DFT results

Crystal; System; Theory; Remark; Result
bare NiSi(010), in the setting Pnma, whose b is the shortest axis; Si atom (bonded to 2 H and 2 N, and to 2 Ni of the surface) of intact adsorbed SiH2(NMe2)2, coverage 0.89 per nm²; RPBE ΔSCF on r2SCAN+rVV10 geometries; "its lab check passed, but had no case like this; the thin slab distorts; the surface is metastable, as it has a lower form"; "Si 2p3/2 BE (vs. EF, one-point calibration to experiment) 101.11 eV; binding energy offset of the silicon 2p3/2 photoemission peak from the substrate's own peak 1.43 eV"
Si(100)-(2×1), with one H on each dimer atom; -; HSE06 ΔSCF on r2SCAN+rVV10 geometries; -; silicon 2p3/2 ionisation energy (interior line, approx. 4 Å below the surface, relative to vacuum, calibrated against a single measured line) 103.91 eV
pristine CoSi2(111) terminated by a complete Si–Co–Si triple layer; "surface Si atom (bonded to 3 Co and Si, and to C of the adsorbate; level with the adsorbate-free surface's top heavy atom; one of 2 alike) beside intact adsorbed C2H2, adsorbed at an areal density of 0.91/nm²"; PBEsol ΔSCF on r2SCAN+rVV10 geometries; its lab check passed, but had no case like this; "Si 2p3/2 BE (vs. EF, one-point calibration to experiment) 99.21 eV; binding energy offset of the silicon 2p3/2 photoemission peak from the substrate's own peak -0.36 eV"
clean (0001) surface of β-Si3N4; "surface Si atom (bonded to H and 3 N; 0.2 Å below the adsorbate-free surface's top heavy atom; one of 2 alike) beside reacted SiH4 (split into SiH3 (on N and Si) and H (on Si)), adsorbed at an areal density of 0.67/nm²"; HSE06 ΔSCF on r2SCAN+rVV10 geometries; "its lab check passed, but had no case like this; the surface is metastable, as it has a lower form; other products may be lower"; "Si 2p3/2 core ionization energy (relative to the vacuum level of the surface with no adsorbate, calibrated using one experimental peak) 107.25 eV; binding energy offset of the silicon 2p3/2 photoemission peak from the substrate's own peak 0.44 eV"